Simulation summary

Calculations on Ni2CuSn in Fm-3m (-2% biaxial strain in the (111) plane) with DFT (LDA) yield a density of states within about 0.2 eV of the Fermi level of 0.490 states/eV per atom, a mean Fermi velocity of 6.664 10⁵ m/s, an energy relative to the unstrained cell of 11.19 meV/atom and a mean in-plane stress, positive in tension of -7.239 GPa. With DFT-HSE06, we obtain for Ti3NbMn4 in No. 47 a computed band gap of 0.0 eV. Calculations on Cs2LiNF6 in Fm-3m (at 3 GPa) with PET-OMat-S (machine-learned potential) yield a volume of 15 Å³ per atom. With PET-OMat-S (machine-learned potential), we obtain for InGa6Sb4As3 in No. 160 (remark: without LO-TO splitting) a highest zone-center phonon of 241 cm⁻¹. Calculations on Cd2InSbO6 in R3 with SevenNet-0+D3(BJ) (machine-learned potential) yield a volume of 13 Å³ per atom. With DFT-HSE06, we obtain for Hf3Te2Se in R32 a computed band gap of 0.0 eV. Calculations on TlCuSnTe3 in No. 11 with SOGGA yield a volume of 28 Å³ per atom. With DFT-r2SCAN, we obtain for La4GeAsTe2 in P2/m (+0.5% biaxial strain in the (010) plane) a longest distance from Te to its first shell of neighbours of 3.342 Å and a strain normal to the (010) plane of -0.350 %. Calculations on AgH2OCl in No. 51 with DFT-HSE06 (remark: doubtful: it relaxed to a cell whose proportions differ from the given one's by over 8%) yield a volume of 15 Å³ per atom. Calculations on Hf3CrN4 in No. 166 with PBEsol+DMFT yield a largest lasting moment of a d shell in the paramagnet of 1.801 μB and a largest instantaneous moment of a d shell of 2.360 μB. With TM, we obtain for Sc2OS2 in No. 129 (biaxial ε∥ = +2.4%, (001) plane) a density of states within about 0.2 eV of the Fermi level of 0.169 states/eV per atom, an energy relative to the unstrained cell of 12.19 meV/atom and a mean in-plane stress, positive in tension of 4.801 GPa. With r²SCAN+rVV10, we obtain for ordered Zr0.5Ti0.5Se1.5Te0.5 in No. 8 a volume of 25 Å³ per atom.